DFT results

formula  space group  functional  lowest optical phonon at the zone centre (negative if imaginary) [cm⁻¹]
CuAu-ordered Ga2PAs  P-4m2, no. 115  PBE  85.33